Computed values

| formula | space group | system | theory | density of states within about 0.2 eV of the Fermi level [states/eV per atom] |
|---|---|---|---|---|
| GaIn2 | No. 139 | - | PBE+rVV10L | 0.411 |
| Cu6AlGa | No. 25 | under 10 GPa | r2SCAN+D3(BJ) | 0.281 |
| TiW2TaSi4 | Pmm2 | - | DFT (PBE) | 0.446 |
| WSnS2Se2 | No. 187 | - | PBE+D3(BJ) | 0.294 |